According to r²SCAN, Ba3Sr7Ga4 (C2/m) has a volume of 41.2 Å³/atom. According to r²SCAN, Mg5RhIn2 (I4/mmm) has a formation energy of -0.20 eV/atom. At the r²SCAN level, LaAuIn (P-62m) shows a shear modulus of 34.9 GPa, a Young's modulus of 91.1 GPa, a Poisson ratio of 0.30, a density of 9.81 g/cm³, a hydrostatic bulk modulus of 77.1 GPa and a universal anisotropy index of 0.32. According to r2SCAN shifted to the HSE06 gap, Tl3Mg2F7 (I4/mmm) has an onset of direct absorption at 1 per μm of 4.64 eV, a calculated onset above band gap of 0.02 eV, an onset of direct absorption at 10 per μm of 4.97 eV, a direct absorption at 589 nm of 0.00 per μm and an efficiency of an ideal solar cell 0.5 μm thick by direct absorption of 0.0 %. According to r²SCAN, Y3AgGa (Cmcm) has a bulk modulus of 61 GPa. At the r²SCAN level, CuP3O9 (P212121) shows an electron mass (along c) of 5.0 m_e, an electron mass (along a) of 6.7 m_e and an electron mass (along b) of 9.3 m_e. According to r²SCAN, Y4Ru3Rh (P4/mmm) has an electrons per atom (filled shells, Y 4d) of 2.0, a band centre from the Fermi level (filled shells, Y 4d) of -1.91 eV, an electrons per atom (filled shells, Ru 4d) of 7.5, a band centre from the Fermi level (filled shells, Ru 4d) of -1.44 eV, an electrons per atom (filled shells, Rh 4d) of 8.4 and a band centre from the Fermi level (filled shells, Rh 4d) of -2.21 eV. According to r²SCAN, LiNbTe3O12 (P2) has a nearest neighbours (Te–O) of 1.89 Å, a nearest neighbours (Nb–O) of 1.96 Å and a nearest neighbours (Li–O) of 1.98 Å. According to r²SCAN, TaMnFeGe (F-43m) has an elastic constant (C11) of 437 GPa, an elastic constant (C12) of 160 GPa and an elastic constant (C44) of 137 GPa. At the r2SCAN+U level, SrMo3(BO3)4 (P1) shows a hole mass (at 2° from [1−10]) of 5.8 m_e, a hole mass (at 3° from [110]) of 29 m_e and a hole mass (at 2° from the normal to the ab plane) of 41 m_e. According to r2SCAN+rVV10, TbSeI (Pmmn) has a hole mass (along b) of 0.73 m_e, a hole mass (along a) of 0.94 m_e and a hole mass (along c) of 0.97 m_e. According to r²SCAN, TiVCP (P-3m1) has a shear modulus of 151 GPa, a Young's modulus of 368 GPa, a Poisson ratio of 0.22, a density of 5.01 g/cm³, a hydrostatic bulk modulus of 215 GPa and a universal anisotropy index of 0.35. At the r²SCAN level, Mg3Au2Zn2P4 (P-3m1) shows an electrons per atom (filled shells, Au 5d) of 9.4, a band centre from the Fermi level (filled shells, Au 5d) of -6.37 eV, an electrons per atom (filled shells, Zn 3d) of 10, a band centre from the Fermi level (filled shells, Zn 3d) of -8.44 eV, an electrons per atom (filled shells, P 3p) of 4.6 and a band centre from the Fermi level (filled shells, P 3p) of -4.30 eV. According to HSE06, Cs2VPoSe2 (C2/m) has a sizes of the largest moments within atomic spheres (V) of 0.85 μB. According to r²SCAN, BaAu2Ga (Pnma) has a states at the Fermi level of 0.26 per eV per atom. At the r2SCAN shifted to the HSE06 gap level, RbPtAtO6 (P312) shows a refractive index at 589 nm (across c) of 3.33 and a refractive index at 589 nm (along c) of 2.00. According to r²SCAN, LuZrSb (I4/mmm) has an interband ε2 (3 eV) of 13 and an interband ε2 (5 eV) of 11. At the r2SCAN+rVV10 level, Cs3CdBr5 (I4/mcm) shows a bulk over shear modulus of 1.79, a longitudinal sound speed of 2.35 km/s, a transverse sound speed of 1.33 km/s, a mean sound speed of 1.48 km/s, a Debye temperature of 130 K and a minimum lattice thermal conductivity of 0.24 W/(m K). According to r²SCAN, Mo2GeC (P63/mmc) has a resistivity times mean free path along worst axis of 11.4 ×10⁻¹⁶ Ω m². According to r²SCAN, LuPt2Si2 (I4/mmm) has a resistivity times mean free path along worst axis of 12.6 ×10⁻¹⁶ Ω m². According to r2SCAN+rVV10, Hg2TeSe (I-42d) has an interband ε2 (0.5 eV) of 4.6, an interband ε2 (0.75 eV) of 4.4, an interband ε2 (1 eV) of 4.5, an interband ε2 (1.25 eV) of 4.8, an interband ε2 (1.5 eV) of 5.4 and an interband ε2 (2 eV) of 11. At the r2SCAN+U+rVV10 level, LiCaMnCl5 (C2/c) shows a largest spin moment within a sphere of 4.34 μB. According to r²SCAN, Ca4ZrN4 (P-1) has an electrons per atom (filled shells, Zr 4d) of 2.6, a band centre from the valence band top (filled shells, Zr 4d) of -1.82 eV, an electrons per atom (filled shells, N 2p) of 4.6 and a band centre from the valence band top (filled shells, N 2p) of -1.15 eV. According to r²SCAN, ScMgPd2 (Fm-3m) has a colour CIELAB (L*) of 74, a colour CIELAB (a*) of 2, a colour CIELAB (b*) of 9 and a colour CIELAB (C*) of 9.